DFT results

r²SCAN, with a core hole gives BOF (Cmc21) (element: B) a mean B 1s binding energy with a core hole of 189.59 eV and a range of the B 1s binding energies over the sites of 0.00 eV.